Crystal, Space group, Case, Functional, Remark, Result
InGaZnO₄, P2/m, "zinc on the indium site (Zn_In), Ga and Zn ordered in rows, charge 0, spin 1/2, on the In site with 6 O at a mean 2.19 Å, about C2h symmetry, nucleus: Zn with 6 O at 2.04 to 2.29 Å, part of the defect, 2.04 Å from the atom with the most spin", hybrid DFT (HSE06), the isotropic part lacks core polarization, smallest-magnitude principal value of the ⁶⁷Zn hyperfine tensor -83.5 MHz; zinc-67 hyperfine interaction along the principal axis of intermediate coupling strength -83.9 MHz; ⁶⁷Zn principal hyperfine coupling constant (largest in magnitude) -129 MHz
amorphous Al₂O₃ with 7.2 OH per 100 Å² of surface, -, "reaction C2H2N3* + H2 → triazole + H* at a full inhibitor layer of 1,2,4-triazole (bound by triazole + OH* → C2H2N3* + H2O; 2.7 per nm²), at a gas pressure of 10 Pa, in a 1.11 nm² simulation cell", transition-state theory on rev-vdW-DF2//r2SCAN+rVV10, r2SCAN+rVV10 missed its lab check on layers' densities and losses; one patch of a glass that a learned potential made; the slab has a lower form, "E_a(from adsorbed state, 250 °C) in the Arrhenius rate law 2.55 eV; log10(k/s⁻¹) from the adsorbed state at 250 °C -12.7; lg(k_rev/s⁻¹), T = 250 °C 7.1; Arrhenius activation energy for desorption of the gaseous product at 250 °C 0.66 eV; log10 k_des (k_des in s⁻¹) for the gaseous product at 250 °C 11.8; log10 of the reactive sticking coefficient at 250 °C -27.3"
interstitial Cl in amorphous In-Ga-Zn oxide (In:Ga:Zn = 5:1:3), -, "at a site where it rests at charge -1 as a chloride ion, with Cl bonded to Zn at 2.54 Å, Zn at 2.54 Å, Zn at 2.62 Å, In at 2.93 Å, Fermi level at the conduction band minimum, against ½Cl2", hybrid DFT (HSE06), a learned potential made the glass; not checked against measurements; one site in one model, ΔE_f (charge -1) -0.81 eV
adsorbate-free Ru(0001), -, "Cu atom (in C5H7CuO2; bonded to O, and to 3 Ru of the surface) of the adsorbed product of the step Cu(acac)2 → Cu(acac)* + acac*, surface concentration Γ = 0.99 nm⁻²", RPBE ΔSCF on r2SCAN+rVV10 geometries, not checked against measurements; the product may have lower forms; less sure for a transition metal in a compound, "core-level Cu 2p3/2 binding-energy shift (relative to Cu bonded to 2 O and 2 C in gaseous Cu(hfac)(vtms), after adding the adsorbate-free surface's work function) -2.57 eV"
amorphous SiO₂ with 4.1 OH per 100 Å² of surface, -, "reaction O-H* + Ru(EtCp)(dmpd) → O-Ru(EtCp)* + Hdmpd (Ru(EtCp)(dmpd) = (2,4-dimethylpentadienyl)(ethylcyclopentadienyl)ruthenium) at a full inhibitor layer of butylphosphonic acid (bound by BuPO3H2 + OH* → PC4H10O3* + H2O; 3.4 per nm²), less one molecule per cell,, at a gas pressure of 10 Pa, in a 1.45 nm² simulation cell", transition-state theory on ωB97M-V//r2SCAN+rVV10, not checked against measurements; an unconfirmed saddle; one patch of a glass that a learned potential made; the slab has a lower form; with estimated vibrations, "common logarithm of the net per-site reaction rate in s⁻¹ at 150 °C, competition from other reactions ignored -9.6; common logarithm of the net per-site reaction rate in s⁻¹ at 250 °C, competition from other reactions ignored -8.0; common logarithm of the net per-site reaction rate in s⁻¹ at 350 °C, competition from other reactions ignored -6.9"
polar o-phase of HfO₂ (Pca2₁), -, "(001) film, 0% epitaxial strain", r2SCAN+rVV10, not checked against measurements, a-axis length 5.231 Å; lattice constant b 5.019 Å; unit-cell edge c 5.043 Å
Mo 3-mer on Si(111) with a complete CH₃ termination of one CH₃ on every top Si atom, -, lowest-energy structure lying parallel to the surface, r2SCAN+rVV10, the flat form isn't level, shortest Mo-Mo distance in the cluster 2.16 Å; shortest distance to a surface H atom 2.29 Å; Bader net charge on the supported cluster (positive = electron-deficient) 0.16 e; net spin magnetization of the cluster by Hirshfeld partitioning 1.8 μ_B; cluster–substrate binding energy excluding the relaxation of the detached cluster (positive = bound) 0.72 eV
"Ne–Re pair (neutral atoms, isolated)", -, "lowest-energy electronic solution found, classical scattering integral over the repulsive part of the pair potential, energy as E_CM", scalar-relativistic Hartree-Fock, not checked against measurements, transport cross section at 100 eV 3.42 Å²; transport cross section at 300 eV 1.99 Å²; transport cross section at 1000 eV 1.04 Å²; transport cross section at 3000 eV 0.520 Å²